CrHf₄C₂N₃ (No. 107); MACE-MPA-0 (machine-learned potential) (remark: not the ground state); volume 11.3 Å³/atom